transition-state theory on PBE0-D3(BJ) on r²SCAN+rVV10 geometries gives one He atom in amorphous Si$_{44}$N$_{62}$H$_{26}$ (a model of SiN:H at 20 at.% H concentration) (remark: not checked against measurements; the glass is a bond-switching model; uncertain by an order of magnitude or more; a real film may be far more permeable) a log10 of the permeability in mol/(m s Pa) (dilute gas, 25 °C, median over 5 cells) of -25.0, a log10 of the permeability in mol/(m s Pa) (dilute gas, 200 °C, median over 5 cells) of -20.7 and a log10 of the permeability in mol/(m s Pa) (dilute gas, 400 °C, median over 5 cells) of -18.5. transition-state theory on r²SCAN+rVV10 predicts that one H2 molecule in amorphous InGaZnO4 (at one cell's bottleneck, centred 1.51 Å from the nearest atom of the undisturbed glass, closest contact H to O 1.86 Å) (remark: not checked against measurements; a learned potential made the glass; bonds of the glass change; for the intact gas, which may also react with the glass; the gas reacts beyond the saddle; uncertain by an order of magnitude or more; a real film may be far more permeable) has a log10 of the permeability in mol/(m s Pa) (that cell's, dilute gas, 25 °C) of -45.1, a log10 of the permeability in mol/(m s Pa) (that cell's, dilute gas, 200 °C) of -33.5 and a log10 of the permeability in mol/(m s Pa) (that cell's, dilute gas, 400 °C) of -27.7. transition-state theory on PBE0-D3(BJ) on r²SCAN+rVV10 geometries predicts that one HCl molecule in densified a-SiO$_2$ (remark: not checked against measurements; the glass is a bond-switching model; for the intact gas, which may also react with the glass; uncertain by an order of magnitude or more; a real film may be far more permeable; in some cells the top is approximate, as no saddle converged) has a log10 of the permeability in mol/(m s Pa) (dilute gas, 25 °C, median over 5 cells) of -54.6, a log10 of the permeability in mol/(m s Pa) (dilute gas, 200 °C, median over 5 cells) of -40.4, a log10 of the permeability in mol/(m s Pa) (dilute gas, 400 °C, median over 5 cells) of -33.1 and a log10 of the permeability in mol/(m s Pa) (dilute gas, 900 °C, median over 5 cells) of -25.7. transition-state theory on r²SCAN+rVV10 gives one NO molecule in amorphous SiOCN with 11 at.% H (Si$_{40}$O$_{40}$N$_{18}$C$_{10}$H$_{14}$ model) (at one cell's bottleneck, centred 1.88 Å from the nearest atom of the undisturbed glass, closest contact N to H 2.02 Å) (remark: not checked against measurements; the glass is a bond-switching model; the search can miss sites where the gas takes an electron or reacts; may hold only below about 10^5 Pa; the gas only turns or shifts at the saddle; uncertain by an order of magnitude or more; a real film may be far more permeable) a log10 of the permeability in mol/(m s Pa) (that cell's, dilute gas, 25 °C) of -15.8. transition-state theory on r²SCAN+rVV10 gives one CH4 molecule in amorphous SiBCN with 8% H (modelled as Si28B24N54C8H10) (remark: not checked against measurements; the glass is a bond-switching model; for the intact gas, which may also react with the glass; uncertain by an order of magnitude or more; a real film may be far more permeable) a log10 of the permeability in mol/(m s Pa) (dilute gas, 200 °C, median over 5 cells) of -37.8 and a log10 of the permeability in mol/(m s Pa) (dilute gas, 400 °C, median over 5 cells) of -31.1. transition-state theory on r²SCAN+rVV10 predicts that one NO molecule in PSG with a 1:8 P:Si atomic ratio (modeled as Si$_{32}$P$_4$O$_{74}$) (remark: not checked against measurements; the glass is a bond-switching model; the search can miss sites where the gas takes an electron or reacts; uncertain by an order of magnitude or more; a real film may be far more permeable) has a log10 of the permeability in mol/(m s Pa) (dilute gas, 25 °C, median over 5 cells) of -25.3, a log10 of the permeability in mol/(m s Pa) (dilute gas, 200 °C, median over 5 cells) of -21.6, a log10 of the permeability in mol/(m s Pa) (dilute gas, 400 °C, median over 5 cells) of -19.8 and a log10 of the permeability in mol/(m s Pa) (dilute gas, 900 °C, median over 5 cells) of -17.8. transition-state theory on r²SCAN+rVV10 gives one H2O molecule in HfAl$_2$O$_5$ with an amorphous structure (at one cell's bottleneck, centred 1.72 Å from the nearest atom of the undisturbed glass, closest contact H to O 1.45 Å) (remark: not checked against measurements; a learned potential made the glass; bonds of the glass change; for the intact gas, which may also react with the glass; the gas reacts beyond the saddle; uncertain by an order of magnitude or more; a real film may be far more permeable) a log10 of the permeability in mol/(m s Pa) (that cell's, dilute gas, 200 °C) of -37.8 and a log10 of the permeability in mol/(m s Pa) (that cell's, dilute gas, 400 °C) of -31.5. transition-state theory on r²SCAN+rVV10 gives one H2 molecule in amorphous SiO2 with one OH group to six Si (modelled as Si36O75H6) (remark: not checked against measurements; the glass is a bond-switching model; uncertain by an order of magnitude or more; a real film may be far more permeable) a log10 of the permeability in mol/(m s Pa) (dilute gas, 25 °C, median over 5 cells) of -20.0, a log10 of the permeability in mol/(m s Pa) (dilute gas, 200 °C, median over 5 cells) of -17.5 and a log10 of the permeability in mol/(m s Pa) (dilute gas, 400 °C, median over 5 cells) of -16.2. transition-state theory on r²SCAN+rVV10 gives one NH3 molecule in organosilicate glass (SiCOH) with two methyl groups to three Si (modelled as Si27C18O45H54) (at one cell's bottleneck, centred 2.18 Å from the nearest atom of the undisturbed glass, closest contact H to H 2.12 Å) (remark: not checked against measurements; the glass is a bond-switching model; uncertain by an order of magnitude or more; a real film may be far more permeable) a log10 of the permeability in mol/(m s Pa) (that cell's, dilute gas, 25 °C) of -12.4, a log10 of the permeability in mol/(m s Pa) (that cell's, dilute gas, 200 °C) of -13.1 and a log10 of the permeability in mol/(m s Pa) (that cell's, dilute gas, 400 °C) of -13.4. transition-state theory on r²SCAN+rVV10 gives one Kr atom in a-SiOC (9 at.% C, H-free, Si$_{42}$C$_{10}$O$_{64}$ supercell) (at one cell's bottleneck, in a ring of 12 Si, 1 C and 11 O atoms, centred 2.78 Å from the nearest atom of the undisturbed glass, closest contact Kr to O 2.90 Å) (remark: not checked against measurements; the glass is a bond-switching model; may hold only below about 10^4 Pa; uncertain by an order of magnitude or more; a real film may be far more permeable) a log10 of the permeability in mol/(m s Pa) (that cell's, dilute gas, 25 °C) of -15.5. transition-state theory on r²SCAN+rVV10 predicts that one He atom in ZrO$_2$ with an amorphous structure (at one cell's bottleneck, in a ring of 3 Zr and 3 O atoms, centred 1.29 Å from the nearest atom of the undisturbed glass, closest contact He to O 1.98 Å) (remark: not checked against measurements; a learned potential made the glass; bonds of the glass change; uncertain by an order of magnitude or more; a real film may be far more permeable) has a log10 of the permeability in mol/(m s Pa) (that cell's, dilute gas, 25 °C) of -52.9, a log10 of the permeability in mol/(m s Pa) (that cell's, dilute gas, 200 °C) of -38.4 and a log10 of the permeability in mol/(m s Pa) (that cell's, dilute gas, 400 °C) of -31.0. transition-state theory on r²SCAN+rVV10 predicts that one H2O molecule in Al$_2$SiO$_5$ with an amorphous structure (at one cell's bottleneck, centred 1.8 Å from the nearest atom of the undisturbed glass, closest contact H to O 1.56 Å) (remark: not checked against measurements; a learned potential made the glass; bonds of the glass change; may hold only below about 10^-7 Pa; for the intact gas, which may also react with the glass; uncertain by an order of magnitude or more; a real film may be far more permeable) has a log10 of the permeability in mol/(m s Pa) (that cell's, dilute gas, 25 °C) of -29.5. transition-state theory on PBE0-D3(BJ) on r²SCAN+rVV10 geometries predicts that one HCl molecule in amorphous SiC:H dielectric whose H atomic fraction is 42% (represented by Si$_{40}$C$_{44}$H$_{60}$) (remark: not checked against measurements; the glass is a bond-switching model; for the intact gas, which may also react with the glass; uncertain by an order of magnitude or more; a real film may be far more permeable; in some cells a lower path may be missing, or the gas reacts beyond the saddle) has a log10 of the permeability in mol/(m s Pa) (dilute gas, 25 °C, median over 5 cells) of -50.2, a log10 of the permeability in mol/(m s Pa) (dilute gas, 200 °C, median over 5 cells) of -37.5 and a log10 of the permeability in mol/(m s Pa) (dilute gas, 400 °C, median over 5 cells) of -31.0. transition-state theory on r²SCAN+rVV10 gives one CO molecule in hybrid organosilica glass (SiCOH) with CH$_2$ substituted for one in four bridging oxygens (simulation cell Si$_{32}$C$_{16}$O$_{48}$H$_{32}$) (at one cell's bottleneck, in a ring of 7 Si, 1 C and 6 O atoms, centred 2.02 Å from the nearest atom of the undisturbed glass, closest contact O to H 2.13 Å) (remark: not checked against measurements; the glass is a bond-switching model; uncertain by an order of magnitude or more; a real film may be far more permeable) a log10 of the permeability in mol/(m s Pa) (that cell's, dilute gas, 25 °C) of -33.4, a log10 of the permeability in mol/(m s Pa) (that cell's, dilute gas, 200 °C) of -26.8 and a log10 of the permeability in mol/(m s Pa) (that cell's, dilute gas, 400 °C) of -23.4. transition-state theory on r²SCAN+rVV10 predicts that one He atom in a-SiCN:H with 39 at.% H (modeled as Si$_{36}$N$_{22}$C$_{28}$H$_{54}$) (at one cell's bottleneck, centred 2.11 Å from the nearest atom of the undisturbed glass, closest contact He to H 2.24 Å) (remark: not checked against measurements; the glass is a bond-switching model; uncertain by an order of magnitude or more; a real film may be far more permeable) has a log10 of the permeability in mol/(m s Pa) (that cell's, dilute gas, 25 °C) of -13.9, a log10 of the permeability in mol/(m s Pa) (that cell's, dilute gas, 200 °C) of -13.4 and a log10 of the permeability in mol/(m s Pa) (that cell's, dilute gas, 400 °C) of -13.2. transition-state theory on r²SCAN+rVV10 gives one NH3 molecule in organosilicate glass (SiCOH) with one methyl group to three Si (modelled as Si30C10O55H30) (at one cell's bottleneck, in a ring of 10 Si and 10 O atoms, centred 0.9 Å from the nearest atom of the undisturbed glass, closest contact H to O 2.10 Å) (remark: not checked against measurements; the glass is a bond-switching model; may hold only below about 10^5 Pa; a lower path may be missing; uncertain by an order of magnitude or more; a real film may be far more permeable) a log10 of the permeability in mol/(m s Pa) (that cell's, dilute gas, 25 °C) of -21.9.